First-principles data

The (Al_Ga–V_Ga) defect complex in GaN (charge -1, spin 1, about C1 symmetry, nucleus: Ga with 4 N at 1.92 to 1.96 Å, 1.92 Å from the atom with the most spin, the 2nd highest in isotropic coupling's size of 3 such) was studied in HSE, where its quadrupole coupling eQVzz/h of ⁶⁹Ga equals 11.4 MHz, its field-gradient asymmetry η equals 0.77, its net spin on the atom (in its Voronoi cell) equals -0.004 electrons, its net s spin on the atom (in its PAW sphere) equals -0.006 electrons, its net p spin on the atom (in its PAW sphere) equals -0.011 electrons and its net d spin on the atom (in its PAW sphere) equals 0.009 electrons.
The (F_O–V_Ga) defect complex in beta-Ga₂O₃ (C2/m) (charge -1, spin 1/2, on the Ga site with 4 O at a mean 1.84 Å and the O site with 3 Ga at a mean 1.91 Å, about Cs symmetry, nucleus: Ga with 6 O at 1.96 to 2.04 Å, part of the defect, 3.71 Å from the atom with the most spin) was studied in PBEsol on HSE06 geometries, where its quadrupole coupling eQVzz/h of ⁶⁹Ga equals 20.1 MHz and its net spin on the atom (in its Voronoi cell) equals -0.001 electrons.
Within r²SCAN on HSE06 geometries, the (Hf_In–V_Zn) defect complex in monoclinic ZnGaInO₄ (P2/m) (Ga and Zn ordered in rows, charge 0, spin 1/2, on the In site with 6 O at a mean 2.19 Å, about C1 symmetry, nucleus: Ga with 4 O at 1.84 to 1.88 Å, 2.42 Å from the atom with the most spin) (remark: this charge is never the stable one; the sign means little, as η is near 1) is found to have a quadrupole coupling eQVzz/h of ⁶⁹Ga of 13.7 MHz.